Computed values

CoFe₃La₂Ge₄ (C222) by PBEsol with the coupling to phonons => electronic specific heat coefficient γ 14.83 mJ/(mol K²)